DFT results

Within r²SCAN, Rb4In2SnTa2O12 in No. 164 is found to have a magnetic moment per atom of 0.00 μ_B/atom.

Within r²SCAN, IrO3 in Im-3 is found to have a magnetic moment per atom of 0.00 μ_B/atom.

Ni7GaO12 in No. 146 was studied in r²SCAN (remark: the magnetic order is undecided), where its magnetic moment per atom equals 0.05 μ_B/atom.

Ag2BiIF4 in No. 123 was studied in HSE, where its magnetic moment per atom equals 0.00 μ_B/atom.

Sc3Hf3Ru8Bi2 in No. 221 was studied in GGA-PBEsol, where its magnetic moment per atom equals 0.00 μ_B/atom.

Within r²SCAN, Cr7C5 in No. 63 is found to have a magnetic moment per atom of 0.00 μ_B/atom.

In2GaN3 in No. 169 was studied in r²SCAN, where its magnetic moment per atom equals 0.00 μ_B/atom.

Ba3Ir7O18 in No. 166 was studied in r²SCAN (remark: the magnetic order is undecided), where its magnetic moment per atom equals 0.11 μ_B/atom.

NaLaTa2O7 in No. 91 was studied in r²SCAN, where its magnetic moment per atom equals 0.00 μ_B/atom.

Ru2PdPt in No. 10 was studied in r²SCAN, where its magnetic moment per atom equals 0.00 μ_B/atom.

Within r²SCAN, ZnGa26N27 in No. 216 is found to have a magnetic moment per atom of 0.00 μ_B/atom.

Within r2SCANh, Rb5Sc5In8O21 in No. 1 is found to have a magnetic moment per atom of 0.00 μ_B/atom.

Within HSE, Li3Cu3Zn2Al6SeS13 in No. 1 is found to have a magnetic moment per atom of 0.00 μ_B/atom.

ScFeGe in No. 62 was studied in r²SCAN, where its magnetic moment per atom equals 0.00 μ_B/atom.

Within r2SCAN+rVV10, Na4Bi2S in No. 139 is found to have a magnetic moment per atom of 0.00 μ_B/atom.

Within r2SCAN+rVV10, Sr5Al2Sb6 in Pbam is found to have a magnetic moment per atom of 0.00 μ_B/atom.

Nb2ReNi9 in No. 12 was studied in r²SCAN, where its magnetic moment per atom equals 0.00 μ_B/atom.

Cr3PtN in No. 2 was studied in r²SCAN, where its magnetic moment per atom equals 0.00 μ_B/atom.

lanthanum disilicide in No. 131 was studied in r²SCAN, where its magnetic moment per atom equals 0.00 μ_B/atom.

Mg10Hg2B18O39 in No. 8 was studied in r²SCAN, where its magnetic moment per atom equals 0.00 μ_B/atom.

Within r²SCAN, Mo4MnSiB2 in No. 140 is found to have a magnetic moment per atom of 0.00 μ_B/atom.

ScGaW3O12 in No. 198 was studied in GGA-PBEsol, where its magnetic moment per atom equals 0.00 μ_B/atom.

SrGd7Sc8HO15 in No. 8 was studied in HSE, where its magnetic moment per atom equals 0.22 μ_B/atom.

CaEr3Ir7Si7 in No. 129 was studied in r²SCAN (remark: 4f moments left out), where its magnetic moment per atom equals 0.00 μ_B/atom.

Within r2SCAN+rVV10, W10Mo5Tc3PbSb in Amm2 is found to have a magnetic moment per atom of 0.00 μ_B/atom.

Within r²SCAN, potassium strontium orthovanadate in No. 62 is found to have a magnetic moment per atom of 0.00 μ_B/atom.

Within r²SCAN, Mo3ReSi8 in C2/m is found to have a magnetic moment per atom of 0.00 μ_B/atom.

MgRhAl in No. 107 was studied in GGA-PBEsol, where its magnetic moment per atom equals 0.00 μ_B/atom.

V5B6 in No. 141 was studied in r²SCAN, where its magnetic moment per atom equals 0.00 μ_B/atom.

Y2Sn3N6 in No. 12 was studied in r²SCAN, where its magnetic moment per atom equals 0.00 μ_B/atom.

Within r²SCAN, Mn3TiN4 in No. 121 (remark: the magnetic order is undecided) is found to have a magnetic moment per atom of 0.38 μ_B/atom.

Within r²SCAN, Na3Ga3Te2O12 in No. 167 is found to have a magnetic moment per atom of 0.00 μ_B/atom.